Within DFT (r2SCAN), the (110) surface of CuMn2O4 (space group I41/amd) (ending in half a plane of Cu over 2 O) is found to have a direction-averaged surface stress (tensile positive) of 1.3 N/m.